Computed values

Compound, Symmetry, System, Method, Remark, Result
wurtzite AlN, P63mc, "Y on Al's site next to a vacancy of N, charge +3, atom: Y with 4 N at 2.14 to 2.83 Å, part of the defect", r²SCAN ΔSCF, "such values missed their lab check, which had only other elements", ΔEB(Y 3d) relative to Y_Al (q = 0) 2.71 eV; initial-state Y 3d binding-energy shift with respect to the Y_Al defect with charge 0 2.90 eV; final-state contribution to the Y 3d core-level shift relative to Y on the Al site in charge state 0 -0.19 eV
quartz-type germanium(IV) oxide, -, "defect pair of a F substitutional on O and an Y substitutional on Ge, charge -2, atom: Y with 4 O at 2.11 to 3.01 Å and 1 F at 2.23 Å, part of the defect", r²SCAN ΔSCF, "such values missed their lab check, which had only other elements", ΔEB(Y 3d) relative to Y_Ge (q = -1) -0.31 eV; initial-state Y 3d binding-energy shift with respect to the Y_Ge defect with charge -1 -0.12 eV; final-state contribution to the Y 3d core-level shift relative to Y on the Ge site in charge state -1 -0.19 eV
bixbyite yttrium sesquioxide, -, "defect pair of a Zr substitutional on Y and a missing O atom, charge -1, on the Y site with 6 O at 2.25 to 2.33 Å, atom: Y with 5 O at 2.23 to 2.34 Å, 2.3 Å from the defect", r²SCAN ΔSCF, "such values missed their lab check, which had only other elements; the ground state's spin is unsure; less sure, as charge may have moved towards the hole", ΔEB(Y 3d) relative to the same site in the perfect lattice -0.88 eV; Y 3d core-level shift with respect to the site-averaged pristine bulk value -0.90 eV; final-state relaxation contribution to the Y 3d BE shift from the perfect-lattice value at the same site -0.71 eV
hexagonal lanthanum sesquioxide, #164, "defect pair of an Y substitutional on La and a missing La atom, charge -3, atom: Y with 5 O at 2.19 to 2.50 Å, part of the defect", HSE06 ΔSCF on r²SCAN geometries, "such values missed their lab check, which had only other elements", ΔEB(Y 3d) relative to Y_La (q = 0) -0.53 eV